DFT results

| crystal | case | functional | remark | result |
|---|---|---|---|---|
| interstitial O2 molecule in 2:1:3 amorphous In-Ga-Zn oxide (ratio In:Ga:Zn) | adjacent to a void, where the charge 0 state is a triplet O2 molecule with no metal bound to either O, Fermi energy at the conduction band edge, relative to gaseous O2 | r²SCAN | a learned potential made the glass; not checked against measurements, and a related check on crystals missed; without dispersion; one site in one model; in a larger cell the conduction band may take its electrons | charged-state formation energy (q = -1) 0.40 eV |
| an interstitial O2 molecule in amorphous In-Ga-Zn oxide (In:Ga:Zn = 4:2:3) | at a site beside a void where it rests at charge 0 as a triplet O2 molecule, with O bonded to no metal, and O bonded to In at 2.58 Å, Fermi level at the conduction band minimum, against O2 gas | HISS | a learned potential made the glass; not checked against measurements, and a related check on crystals missed; without dispersion; one site in one model | charged-state formation energy (q = 0) 1.41 eV; charged-state formation energy (q = -1) 0.04 eV; charged-state formation energy (q = -2) -1.06 eV |
| interstitial F in amorphous In-Ga-Zn oxide (In:Ga:Zn = 2:1:1) | at a site where it rests at charge -1 as a fluoride ion, with F bonded to Zn at 2.02 Å, In at 2.13 Å, Fermi level at the conduction band minimum, against ½F2 | HSE06 (relaxed in HSE06) | a learned potential made the glass; not checked against measurements; one site in one model; includes a lasting rearrangement of the glass | charged-state formation energy (q = -1) -2.80 eV |
| CH3C(CH3)NCH adsorbed on Ni/Si-terminated NiSi(111) | - | RPBE//rev-vdW-DF2 | the same calculation in rev-vdW-DF2 missed its lab check | ΔE_f (vs. CH4(g), NH3(g), H2(g)) 4.40 eV |
| an O vacancy near the interface of amorphous Al2O3 on amorphous InGa3Zn2O8 | 3.9 Å into the amorphous InGa3Zn2O8 from interface 2, at a site bonded to 2 Ga + 1 Zn, Fermi level at the VBM of amorphous InGa3Zn2O8, against O2 molecules | HSE06 | one site in one model; not checked against measurements | ΔH_f (q = +1) 1.74 eV; ΔH_f (q = 0) 3.71 eV |
| interstitial C defect in the near-interface region of a SiO2/4H-SiC(1-100) stack | 5.7 Å into the amorphous SiO2 from interface 1, bonded to 1 O + 1 Si at charge +2, bonded to 1 O + 2 Si at charge -2, Fermi level at the VBM of 4H-SiC, against graphite | r²SCAN | one site in one model; not checked against measurements | ΔH_f (q = +1) 4.00 eV |
| interstitial F in amorphous In-Ga-Zn oxide (In:Ga:Zn = 1:1:2) | mean over sites, Fermi level at the conduction band minimum, against ½F2 | r²SCAN | a learned potential made the glass; not checked against measurements | charged-state formation energy (q = -1) -3.19 eV |
| interstitial F in amorphous In-Ga oxide (In:Ga = 2:1) | at a site where it rests at charge -1 as a fluoride ion, with F bonded to Ga at 2.04 Å, In at 2.41 Å, In at 2.49 Å, Fermi level at the conduction band minimum, against ½F2 | HISS | a learned potential made the glass; not checked against measurements; one site in one model | charged-state formation energy (q = -1) -3.60 eV |
| substitutional nitrogen impurity (N_O) in low-density (4.75 g cm⁻³) amorphous InGaZnO4 | O site, original bond lengths 1.82 Å (Ga), 2.06 Å (In), 2.11 Å (In), Fermi energy at the CBM, relative to ½N2 and ½O2 | HISS | a learned potential made the glass; not checked against measurements, and a related check on crystals missed; one site in one model | charged-state formation energy (q = +1) 6.41 eV; charged-state formation energy (q = -1) 4.34 eV |
| CH3C(CH)O/RuAl(100) (Al-terminated) | - | RPBE//rev-vdW-DF2 | the same calculation in rev-vdW-DF2 missed its lab check | ΔE_f (vs. CH4(g), H2O(g), H2(g)) 2.70 eV |
| substitutional fluorine impurity (F_O) in amorphous In-Ga-Zn-O of composition In:Ga:Zn = 5:1:6 | at an O site originally bonded to Zn at 1.97 Å, In at 2.05 Å, In at 2.12 Å, Zn at 2.33 Å, Fermi level at the conduction band minimum, against ½F2 and ½O2 | HSE06 (relaxed in HSE06) | a learned potential made the glass; not checked against measurements; one site in one model | charged-state formation energy (q = +1) -1.29 eV |
| substitutional chlorine impurity (Cl_O) in amorphous In-Ga-Zn-O of composition In:Ga:Zn = 1:3:6 | n-type limit (E_F at the CBM), ½Cl2 and ½O2 reservoirs, O site with pre-defect bonds to Zn of 1.93, 1.98, 2.00 and 2.11 Å | DD-PBE0 | a learned potential made the glass; not checked against measurements; one site in one model | charged-state formation energy (q = +1) 1.68 eV; charged-state formation energy (q = -1) 2.76 eV |